Calculated properties

According to r2SCAN-L, a V_{Cl}^{0} center (1-fold site) in orthorhombic osmium chloride (OsCl4) (No. 65) (Os-rich limit, 30-atom supercell) (remark: doubtful: it includes the strain energy of another functional's geometry) has a ΔE_f of 1.4 eV.